First-principles data

amorphous SiO2 surface at a coverage of 4.1 OH per nm², C atom (in C8H20HfO4; bonded to 2 H, O and C; C-O 1.45 Å, C-C 1.51 Å) of reacted Hf(OEt)4 (split into C6H15HfO3 (on O) and C2H5O (on Si)), coverage 0.34 per nm² by r²SCAN ΔSCF on r²SCAN+rVV10 geometries (remark: its lab check passed, but had no case like this; one small patch, and a learned potential made the glass; the surface is metastable, as it has a lower form; other products may be lower) -> C 1s core ionization energy (relative to the vacuum level of the surface with no adsorbate, calibrated using one experimental peak) 292.20 eV